Calculated properties

Task: estimate the GAM result for Tl substituting for Hg (site 2 of 2) in Hg3ZnSe4 [I-42m] (1 in 12).
Answer: ΔE_sub 0.00 eV

Task: estimate the hybrid DFT (HSE06) result for a neutral N(i) center in Hf3CuZn8 [Cm] (relative to the pure elements, supercell of 36 atoms) (remark: doubtful: it includes the strain energy of another functional's geometry).
Answer: energy of formation -0.60 eV

Task: estimate the DFT (r2SCAN) result for Hf2BN [Cmcm].
Answer: mean density of states in a window of roughly ±0.2 eV centred on E_F 0.265 states/eV per atom

Q: What does DFT (r2SCAN) give for the (11-20) LaZnAsN surface [P63mc] (film 10.0 angstroms in thickness)?
A: The surface energy γ is 0.77 J/m².

Task: estimate the r²SCAN50 result for CsNa2H3 [Immm].
Answer: calculated maximum gap around the Fermi energy 6.343 eV and calculated E_LUMO − E_HOMO 6.343 eV

Task: estimate the WC result for a Zn(Ga) center (site 3 of 3) in Ga5Al2As7 [Imm2] (sublattice concentration 1/10) (remark: doubtful: it includes the strain energy of another functional's geometry).
Answer: ΔE_sub 0.75 eV

Q: What does GAM give for a neutral v(Se) center (site 5 of 5) in a sheet of VPt2SSe5 (supercell of 27 atoms)?
A: The net spin magnetic moment per cell is 2.999 Bohr magnetons and the maximum atom-resolved spin moment is 1.459 Bohr magnetons.

Task: estimate the DFT (r2SCAN) result for the (110) CaSc4Ni5 surface [P4/mmm] (film 9.0 angstroms in thickness).
Answer: ⟨d_NN⟩ 2.570 angstrom, slab thickness d between the centres of the outermost atoms 7.568 angstrom and shortest interatomic contact 2.426 angstrom